optB88-vdW//rev-vdW-DF2 gives Rh(C2H4)2/RhSi(011) (MnP-type, Si-terminated, axes b < a < c) (remark: the same calculation in rev-vdW-DF2 missed its lab check) a ΔEf (vs. Rh(s), CH4(g), H2(g)) of 2.68 eV.
r2SCAN+rVV10//rev-vdW-DF2 gives adsorbed NH2NH on Mo(110) with preadsorbed F at 10.7 atoms/nm² (1.12 nm² surface supercell) (remark: the same calculation in rev-vdW-DF2 missed its lab check on clean surfaces; the layer has a lower arrangement that the search missed) a formation energy relative to NH3(g) and H2(g) of -0.33 eV and a change in adsorption energy relative to the clean surface (positive = weaker binding) of 0.02 eV.